compound, case, functional, remark, result
"SiOCN glass (H atomic fraction 11%, model stoichiometry Si40O40N18C10H14)", "reaction Si-C + HF → Si-F + H-C of one molecule with one Si-C bond, product configuration for scission of one 1.84 Å bond selected as typical, originally with 1 O and 3 C on the attacked Si and 2 H and 2 Si on the outgoing C, whose other bonds lay at 105°, 109° and 114° to it", r2SCAN+rVV10, the glass is a bond-switching model, Si–C distance for the scissile bond (attacked to departing atom) 3.29 Å; distance between the attacked Si and the F of the molecule 1.61 Å; r(F_mol···H_transferred) 2.29 Å; leaving C–transferred H separation 1.09 Å
Si32C16O48H32 supercell representing OSG (SiCOH) with one CH2 bridge per three oxygen bridges, "reaction Si-C + H2O → Si-OH + H-C of one molecule with one Si-C bond, pre-reaction complex at one representative 1.87 Å Si–C bond, attacked Si coordinated by 2 O and 2 C, leaving C by 2 H and 2 Si at 108°, 108° and 120° to that bond", r2SCAN+rVV10, the glass is a bond-switching model, Si–C distance for the scissile bond (attacked to departing atom) 1.88 Å; distance between the attacked Si and the O of the molecule 3.93 Å; r(O_mol···H_transferred) 0.97 Å; leaving C–transferred H separation 3.16 Å
amorphous carbon-doped silicon oxide (SiCOH) with a methyl/Si molar ratio of two thirds (represented by Si27C18O45H54), "reaction Si-CH3 + CH3OH → Si-OCH3 + CH4 of one molecule with one Si-CH3 bond, at one 1.84 Å bond picked for a low transition state and for a low product, with the attacked Si bonded to 3 O and 1 C, and the leaving C to 3 H and 1 Si at angles of 109°, 112° and 112° to the bond, with the molecule beside it, before it reacts", r2SCAN+rVV10, the glass is a bond-switching model, Si–C distance for the scissile bond (attacked to departing atom) 1.84 Å; distance between the attacked Si and the O of the molecule 4.47 Å; r(O_mol···H_transferred) 0.97 Å; leaving C–transferred H separation 3.90 Å
hydrogenated amorphous silicon carbide (SiC:H) with 42% H (modelled as Si40C44H60), "reaction Si-C + NH3 → Si-NH2 + H-C of one molecule with one Si-C bond, at one 1.9 Å bond picked as typical, with the attacked Si bonded to 4 C, and the leaving C to 2 H and 2 Si at angles of 106°, 108° and 109° to the bond, with the molecule beside it, before it reacts", r2SCAN+rVV10, the glass is a bond-switching model, Si–C distance for the scissile bond (attacked to departing atom) 1.90 Å; distance between the attacked Si and the N of the molecule 5.65 Å; r(N_mol···H_transferred) 1.02 Å; leaving C–transferred H separation 6.37 Å
H-free amorphous silicon oxycarbide with 9 at.% C (Si42C10O64 model), "reaction Si-C + NH3 → Si-NH2 + H-C of one molecule with one Si-C bond, at one 1.89 Å bond picked as typical, with the attacked Si bonded to 2 O and 2 C, and the leaving C to 4 Si at angles of 84°, 103° and 112° to the bond, with the molecule beside it, before it reacts", r2SCAN+rVV10, the glass is a bond-switching model; other bonds change too, Si–C distance for the scissile bond (attacked to departing atom) 1.88 Å; distance between the attacked Si and the N of the molecule 3.62 Å; r(N_mol···H_transferred) 1.02 Å; leaving C–transferred H separation 4.82 Å
hydrogenated amorphous SiCN with 21 atomic percent hydrogen (simulated as Si46N32C26H28), "reaction Si-C + NH3 → Si-NH2 + H-C of one molecule with one Si-C bond, at one 1.96 Å bond picked for a low transition state, with the attacked Si bonded to 1 H and 3 C, and the leaving C to 4 Si at angles of 87°, 99° and 117° to the bond, at the transition state", r2SCAN+rVV10, the glass is a bond-switching model; other bonds change too; the highest of 2 saddles, Si–C distance for the scissile bond (attacked to departing atom) 2.43 Å; distance between the attacked Si and the N of the molecule 1.91 Å; r(N_mol···H_transferred) 1.03 Å; leaving C–transferred H separation 3.03 Å
hydrogenated amorphous silicon carbonitride (SiCN:H) with 39% H (modelled as Si36N22C28H54), "reaction Si-C + H2 → Si-H + H-C of one molecule with one Si-C bond, at one 1.92 Å bond picked for a low transition state, with the attacked Si bonded to 2 N and 2 C, and the leaving C to 1 H and 3 Si at angles of 93°, 102° and 146° to the bond, with the molecule beside it, before it reacts", r2SCAN+rVV10, the glass is a bond-switching model, Si–C distance for the scissile bond (attacked to departing atom) 1.92 Å; Si–H distance (attacked atom to the molecule's attacking atom) 3.61 Å; d(H_attacking–H_transferred) 0.75 Å; leaving C–transferred H separation 3.67 Å
"SiBCN glass (H atomic fraction 8%, model stoichiometry Si28B24N54C8H10)", "reaction Si-C + H2 → Si-H + H-C of one molecule with one Si-C bond, pre-reaction complex at one representative 1.9 Å Si–C bond, attacked Si coordinated by 3 N and 1 C, leaving C by 2 B and 2 Si at 99°, 107° and 119° to that bond", r2SCAN+rVV10, the glass is a bond-switching model, Si–C distance for the scissile bond (attacked to departing atom) 1.90 Å; Si–H distance (attacked atom to the molecule's attacking atom) 5.17 Å; d(H_attacking–H_transferred) 0.75 Å; leaving C–transferred H separation 5.72 Å